At the PET-OMat-S+D3(BJ) (machine-learned potential) level, a 2D sheet of GaTe (remark: without LO-TO splitting) shows an ω_max(Γ) of 280 1/cm.